DFT results

Within HSE06 hybrid DFT, MgV$_3$(SO$_4$)$_6$ [P1] is found to have a calculated least direct gap of 1.91 eV.

Ba$_3$Pd$_4$Zn$_2$ [C2/m] was studied in r2SCAN meta-GGA, where its volume equals 26 Å³/atom.

Rb$_2$OSeCl$_4$ [Cmcm] was studied in r2SCAN+rVV10, where its field gradient Vzz (O) equals 12.7 ×10²¹ V/m², its field gradient's asymmetry (O) equals 0.01, its quadrupole coupling size (O) equals 7.86 MHz, its highest NQR line (O) equals 2.36 MHz, its field gradient Vzz (Se) equals -33.6 ×10²¹ V/m² and its field gradient's asymmetry (Se) equals 0.03.

Within r2SCAN meta-GGA, Pd$_6$AuIn$_2$ [C2/m] is found to have an interband ε2 (3 eV) of 8.4 and an interband ε2 (5 eV) of 5.1.

MnGeF6 [Fm-3m] was studied in HSE06 hybrid DFT, where its calculated band gap equals 5.0 eV.

MnTaO$_5$ [Pnma] was studied in r2SCAN+U, where its sizes of spin moments (with spin-orbit coupling, Mn) equals 1.43 μB.

Within r2SCAN+rVV10, La2SeCl2 [R-3m] is found to have a states at the Fermi level per eV per atom of its element (La 5d) of 0.79, a states at the Fermi level per eV per atom of its element (La 4f) of 0.21, a states at the Fermi level per eV per atom of its element (Se 4p) of 0.038 and a states at the Fermi level per eV per atom of its element (Cl 3p) of 0.029.

Within r2SCAN meta-GGA, ZnNbO3F [C2/m] is found to have an electron density of states mass of 5.9 m_e, an effective density of conduction states at 300 K of 3.6e+20 per cm³, a distance to the next conduction band of 0.04 eV, a hole mass of 4.4 m_e, a hole density of states mass of 11 m_e and an effective density of valence states at 300 K of 9.2e+20 per cm³.

Within r2SCAN meta-GGA, Ta$_9$Nb$_2$ [C2/m] is found to have a mean Bader basin volume (Ta) of 18.3 Å³ and a mean Bader basin volume (Nb) of 16.8 Å³.

Na$_2$CuCoF$_6$ [P2$_1$/c] was studied in r2SCAN+U, where its nearest neighbours (Cu–F) equals 1.90 Å, its nearest neighbours (Co–F) equals 1.97 Å and its nearest neighbours (Na–F) equals 2.26 Å.

Within r2SCAN meta-GGA, HfZrSi [P$\bar{6}$2m] is found to have a wavelength (dip in reflectance) of 420 nm and a reflectance (dip in reflectance) of 35 %.

Within r2SCAN+rVV10, BiTaS$_4$ [C2/m] is found to have a formation energy of -0.7 eV/atom.

Ti$_2$Co$_5$GaB$_2$ [P4/mbm] was studied in r2SCAN meta-GGA, where its bulk modulus equals 228 GPa.

Within r2SCAN meta-GGA, Cu$_2$AlSe$_2$S [Cc] is found to have an elastic constant (C11) of 119 GPa, an elastic constant (C12) of 59.5 GPa, an elastic constant (C13) of 53.5 GPa, an elastic constant (C22) of 122 GPa, an elastic constant (C23) of 50.3 GPa and an elastic constant (C33) of 126 GPa.

Pt12In3Al [P4/mmm] was studied in r2SCAN meta-GGA, where its resistivity times mean free path along worst axis equals 14.9 ×10⁻¹⁶ Ω m².

Within r2SCAN meta-GGA, Ta$_{14}$NbSn [Cmmm] is found to have a width of hyperbolic range of 0.00 eV and a mean interband ε2 from 800 to 2500 nm of 44.